InCrVF6 in P312, at 300 K
functional: r2SCAN+U
lattice thermal conductivity along the a axis within a single 100 nm grain: 1.7 W/m·K
lattice thermal conductivity along the b axis within a single 100 nm grain: 1.7 W/m·K
κL along c in a single 100 nm grain: 0.50 W/m·K

MnIrS3 in R-3, at 300 K
functional: r2SCAN
remark: metallic, and in good metals electrons carry most of the heat; the lattice part leaves out scattering by electrons, so may be too high
lattice thermal conductivity along the a axis within a single 100 nm grain: 4.2 W/m·K
lattice thermal conductivity along the b axis within a single 100 nm grain: 4.2 W/m·K
κL along c in a single 100 nm grain: 2.5 W/m·K